Calculated properties

compound & space group & functional & result \\
\hline
ScMnSi & P-62m & PBE & site magnetic moment (max.) 2.18 μ_B; μ_0M 0.51 T; abs(P(E_F)) 32 %; E(lowest non-FM order) − E(FM) 7 meV per magnetic atom \\
RaBaTi2Se6 & Pmc21 & r2SCAN & net magnetic moment μ 0.00 μB/atom \\
PtSnTe & #29 & r2SCAN & bulk modulus B 106 GPa \\
KFeBO4 & C2 & r2SCAN+U & net magnetic moment μ 0.00 μB/atom \\